H at an interstitial site in tetragonal silica (I-42d) (growth conditions most conducive to defect formation) was studied in r2SCAN with HSE06 band edges, where its ΔH_f (E_F = E_VBM + E_g/2) equals 2.04 eV. The (110) surface of NiGaCr4S8 (F-43m) (ending in S (out of CrS2) over CrS (out of CrS2), NiGaCr2S4 and CrS2, from the bulk band edges) was studied in r2SCAN meta-GGA, where its E_vac − E_VBM equals 5.66 eV.